Task: estimate the r2SCAN result for orthorhombic NaLi2Zr3Rh3Sn3 in Imm2, #44 (pressurized to 3 GPa).
Answer: lowest optical phonon frequency at Γ (imaginary shown as negative) 102.0 cm^-1

Task: estimate the PET-OMAD-S (machine-learned potential) result for rhombohedral GaAl7N4P4 in R3m, #160.
Answer: lowest optical phonon frequency at Γ (imaginary shown as negative) 43.88 cm^-1

Task: estimate the SevenNet-0 (machine-learned potential) result for orthorhombic V4CrMo3 in Fmmm, #69 (remark: doubtful: it relaxed to a cell whose proportions differ from the given one's by over 8%).
Answer: volume per atom 14 Å^3/atom

Task: estimate the HSE06 result for rhombohedral Li4HgSb2 in R-3m, #166.
Answer: calculated energy band gap 1.0 eV

Q: What does r2SCAN give for tetragonal RuCuGa2 in P4/mmm, #123 (lattice parameters set to RuIrGa2 values) (remark: doubtful)?
A: The mean Fermi velocity ⟨vF⟩ is 6.056 10⁵ m/s.

Q: What does r²SCAN+SOC give for monoclinic MgFe2O3 in C2/m, #12 (remark: not the ground state)?
A: The maximum local spin moment is 3.559 Bohr magnetons and the largest absolute orbital contribution to an atom's magnetic moment is 0.063 Bohr magnetons.

Task: estimate the LDA result for monoclinic Pd10ZnIn in C2/m, #12.
Answer: electronic density of states near the Fermi level (within about 0.4 eV) 1.058 states/eV per atom

Q: What does PBEsol give for Ti2WCu in Fm-3m?
A: The C44 is 86.00 GPa, the direction-averaged ωp is 4.600 eV, the direction-averaged ρλ is 9.308 10⁻¹⁶ Ω m², the Hill-averaged Poisson ratio is 0.326, the polycrystalline longitudinal sound velocity is 5.262 km s⁻¹ and the transverse sound velocity vt of the polycrystalline aggregate is 2.674 km s⁻¹.

Task: estimate the r2SCAN result for rhombohedral ZnHgTi2O6 in R3, #146 (+2.4% strain along [0001], no Poisson relaxation).
Answer: calculated energy band gap 2.7 eV

Q: What does GFN1-xTB (tight binding) give for tetragonal B2NP in P-4m2, #115 ((001) in-plane biaxial strain of +0.8%)?
A: The hole effective mass (harmonic mean over directions) is 0.408 mₑ, the strain energy per atom is 1.670 meV per atom and the half-trace of the in-plane stress tensor (compression negative) is 3.725 GPa.

Q: What does r2SCAN give for cubic CdZn3Te4 in P-43m, #215 (lattice parameters set to PbZn3Te4 values)?
A: The lowest optical phonon frequency at Γ (imaginary shown as negative) is 50.85 cm^-1.

Task: estimate the PET-OMat-S (machine-learned potential) result for orthorhombic Ca2Au in Cmce, #64 (uniaxially strained by +0.5% along [100]).
Answer: volume per atom 34 Å^3/atom